DFT results

[r2SCAN] RuCoCu, (10-10) film, about 9 Å thick: magnetic moment = 0.90 μB per atom
[r2SCAN+D4] ZnBF5 (space group C2/c, No. 15), Bi atom occupying a Zn lattice site, on 1 of 4 sublattice sites: net spin moment of the cell = 1 μB, largest spin moment on one atom = 0.222 μB